| Formula | Case | Method | Remark | ⁷¹Ga NMR quadrupolar coupling parameter C_Q [MHz] |
|---|---|---|---|---|
| amorphous oxide with a metal composition of In:Ga:Zn = 1:1:2 | Ga atom (bonded to 4 O; 3.63 Å from the defect) at an O vacancy holding one H (charge +1; as H on metal; the missing O was bonded to 1 In, 1 Ga and 2 Zn; nearest metals Zn at 2.0 Å, Zn at 2.0 Å, In at 2.2 Å, Ga at 2.5 Å and Zn at 3.4 Å) | LAK on r2SCAN geometries | such values missed their lab check; a learned potential made the glass | 11.1 |